Calculated properties

crystal, symmetry, functional, remark, structural energy difference relative to the F-43m form [meV per atom]
InAuZr, P63/mmc, optB88-vdW, doubtful: it includes the strain energy of another functional's geometry, 52.64
AlAuHf, P63/mmc, HSEsol, doubtful: it includes the strain energy of another functional's geometry, 2.15
SnInCu, P42/mmc, LDA, doubtful: it includes the strain energy of another functional's geometry, -0.86